Within DFT-r2SCAN, Os2Sc3B in Fd-3m is found to have a density of 8.72 g/cm³, an energy above competing phases of 363 meV/atom, a cohesive energy of 5.94 eV/atom and a states at Fermi level of 0.75 per eV per atom. Within DFT-r2SCAN, La4OsI5 in C2/m is found to have a formation energy of -1.39 eV/atom. Within r2SCAN+rVV10, Ca2SrP2 in P-3m1 is found to have a net magnetic moment of 0.00 μB/atom. sodium diselenide (NaSe) in P-62m was studied in DFT-HSE06, where its theoretical band gap equals 0.98 eV. Within r2SCAN+rVV10, spinel Zr2CuS4 is found to have a theoretical band gap of 0.00 eV. CrB-type niobium monoboride in Cmcm was studied in DFT-PBE, where its theoretical band gap equals 0.00 eV. When it is measured, the band gap is 0 eV (B_f, a metal, no gap). Within DFT-HSE06, AgAuF4 in I4/mcm is found to have a theoretical band gap of 2.67 eV. Within r2SCAN with spin-orbit coupling, Lu2CI2 in P-3m1 is found to have a spin splitting at the valence edge in r2SCAN of 0.000 meV, a Rashba coefficient of the valence edge in r2SCAN of 0.00 eV Å, a spin splitting at the conduction edge in r2SCAN of 0.000 meV, a Rashba coefficient of the conduction edge in r2SCAN of 0.00 eV Å and a valley splitting of the valence edge in r2SCAN of 0.000 meV. NaAu3 in R-3m was studied in DFT-r2SCAN, where its volume equals 20.3 Å³/atom. NiNa3O4 in P2/c was studied in r2SCAN+U (remark: the magnetic order is undecided), where its net magnetic moment equals 0.12 μB/atom. Within DFT-r2SCAN, TaLaKRbO5 in P4/nmm is found to have a density of 5.36 g/cm³ and a cohesive energy of 5.97 eV/atom. Within DFT-r2SCAN, V2MgO4 in I41/amd is found to have a magnetisation of 0.00 T and a lead of parallel spins over the best other order of -33 meV per magnetic atom. Within DFT-r2SCAN, Be2Ru in P-62m is found to have a density of 6.26 g/cm³, an energy above competing phases of 449 meV/atom, a cohesive energy of 4.61 eV/atom and a states at Fermi level of 0.46 per eV per atom. Within DFT-PBE, GdHfN2 in Fd-3m is found to have a shear modulus of 144.4 GPa and a Young's modulus of 350 GPa. Rh2FeAs in I4/mmm was studied in DFT-r2SCAN, where its largest atomic moment equals 3.34 μB, its magnetisation equals 0.87 T, its size of the spin polarisation at Fermi level equals 55 % and its lead of parallel spins over the best other order equals 33 meV per magnetic atom. Na3TeF in Pm-3m was studied in DFT-PBE, where its net magnetic moment equals 0.00 μB/atom. O3-lithium iron(III) oxide was studied in r2SCAN+U, where its largest atomic moment equals 4.00 μB, its magnetisation equals 0.00 T and its lead of parallel spins over the best other order equals -3 meV per magnetic atom. In the lab, LiFeO2 (tetragonal, I41/amd) shows an ordered moment of 4.5 μB (for Fe, 77 K). AlLa3O6 in Cmc21 was studied in r2SCANh, where its theoretical band gap equals 5.61 eV. CrVO4 in I41md was studied in PBE+U, where its theoretical least direct gap equals 0.70 eV. FeSc3O6 in R32 was studied in r2SCAN+U, where its density equals 4.21 g/cm³ and its energy above competing phases equals 50 meV/atom. Within r2SCAN+U, TlMn2OF7 in Imm2 is found to have a theoretical least direct gap of 0.74 eV. Te3O8 in C2 was studied in DFT-r2SCAN, where its net magnetic moment equals 0.00 μB/atom. Nb2Pb15S3 in P-6m2 was studied in r2SCAN+rVV10, where its density equals 10.43 g/cm³, its energy above competing phases equals 17 meV/atom, its cohesive energy equals 3.79 eV/atom and its states at Fermi level equals 0.43 per eV per atom. Pb3Ca5 in P63/mcm was studied in DFT-PBE, where its formation energy equals -0.53 eV/atom.